[PET-OMat-S (machine-learned potential)] CeCoSn (No. 129): second-order elastic constant C44 = 6.98 GPa, Poisson's ratio νH in the Hill approximation = 0.345